We ran DFT (r2SCAN) on the (10-10) hexagonal Zr$_3$SiN$_2$ surface (P6$_3$/mmc) and found that its surface energy is 1.61 J/m². We ran DFT (r2SCAN) on the (100) tetragonal ZnRb$_2$GeTe$_4$ surface (I-42m) and found that its surface energy is 0.22 J/m². When the (100) surface of CeP (Fm-3m) is calculated with r²SCAN+rVV10, the surface energy is 0.90 J/m². When the (13-1) triclinic Cd$_8$HgMg$_{15}$Te$_8$Se$_{16}$ surface (P1) is calculated with DFT (r2SCAN), the surface energy is 0.37 J/m². When the (100) monoclinic V$_8$SnCa$_7$O$_{16}$ surface (C2) is calculated with DFT (r2SCAN) (remark: may be polar), the surface energy is 0.85 J/m². When a (101) slab of tetragonal strontium magnesium tungstate (Sr$_2$MgWO$_6$) (I4/m) is calculated with DFT (r2SCAN), the surface energy is 1.37 J/m². We ran DFT (r2SCAN) on the (301) orthorhombic Zr$_2$Te surface (Pnma) and found that its surface energy is 1.21 J/m². When the (001) tetragonal W$_2$ThSi$_2$C surface (P4/mmm) is calculated with DFT (r2SCAN), the surface energy is 1.71 J/m². When a (0001) slab of trigonal silicon monotelluride (SiTe) (P-3m1) is calculated with r²SCAN+rVV10, the surface energy is 0.15 J/m². We ran DFT (r2SCAN) on the (11-2) monoclinic Nb$_2$Y$_5$O$_{12}$ surface (C2/m) and found that its surface energy is 0.91 J/m². When the (301) surface of CaPt4Ga2 (P42/mnm) is calculated with DFT (PBEsol), the surface energy is 1.54 J/m². We ran DFT (r2SCAN) on the (201) surface of Nb6OsAl (Pm-3) and found that its surface energy is 2.71 J/m². When the (001) orthorhombic Mg$_2$Sc$_2$Y surface (Cmcm) is calculated with DFT (r2SCAN), the surface energy is 1.04 J/m². We ran DFT (r2SCAN) on the (201) tetragonal Ta$_3$B$_2$ surface (P4/mbm) and found that its surface energy is 3.26 J/m². When a (112) slab of tetragonal dizirconium silicide (Zr$_2$Si) (I4/mcm) is calculated with DFT (r2SCAN), the surface energy is 2.15 J/m². We ran r²SCAN+rVV10 on the (110) monoclinic AlMg$_8$ surface (C2/m) and found that its surface energy is 0.79 J/m². When the (111) surface of Nb5Si2As (I4/mcm) is calculated with r²SCAN+rVV10, the surface energy is 2.59 J/m². When the (201) tetragonal Ti$_2$GeO$_6$ surface (P4$_2$/mnm) is calculated with DFT (r2SCAN), the surface energy is 1.01 J/m². We ran DFT (r2SCAN) on the (101) surface of HfBe8Sn7As16 (I-4) (remark: may be polar) and found that its surface energy is 0.91 J/m². We ran DFT (PBEsol) on the (10-10) hexagonal Ti$_3$SiN$_2$ surface (P6$_3$/mmc) and found that its surface energy is 1.76 J/m². When the (210) orthorhombic ZnPd$_4$Si surface (Pnma) is calculated with RPBE, the surface energy is 1.09 J/m². When the (111) petzite AuAg$_3$Te$_2$ surface is calculated with r²SCAN+rVV10, the surface energy is 0.55 J/m². We ran DFT (r2SCAN) on the (21-31) hexagonal Tl$_2$Pd$_3$Ba surface (P6mm) and found that its surface energy is 0.88 J/m². We ran r²SCAN+rVV10 on the (11-20) rhombohedral Cs$_6$SI$_4$ surface (R-3c) and found that its surface energy is 0.15 J/m². When the (010) orthorhombic V$_{20}$Si$_4$C$_7$P surface (Cmm2) is calculated with DFT (r2SCAN), the surface energy is 2.95 J/m². When the (21-30) hexagonal ZnSrOSe surface (P6$_3$mc) is calculated with DFT (r2SCAN), the surface energy is 0.63 J/m². When the (112) orthorhombic CuNi$_2$Y$_2$ surface (Immm) (without spin polarization) is calculated with DFT (r2SCAN), the surface energy is 1.35 J/m². We ran r²SCAN+rVV10 on the (110) tetragonal In$_2$CuNaTe$_4$ surface (I-4) and found that its surface energy is 0.38 J/m². When the (-111) triclinic RhTe$_7$Se$_{32}$ surface (P1) is calculated with r²SCAN+rVV10 (remark: perhaps lowered by a distortion), the surface energy is 0.23 J/m². When the (10-1) monoclinic FeSn$_{16}$B$_7$F$_{56}$ surface (Cm) is calculated with r²SCAN+rVV10, the surface energy is 0.18 J/m². When the (10-14) rhombohedral YRbO$_2$ surface (R-3m) is calculated with r²SCAN+rVV10, the surface energy is 0.74 J/m². When the (101) surface of MgSnAsP (I212121) is calculated with DFT (r2SCAN), the surface energy is 0.79 J/m².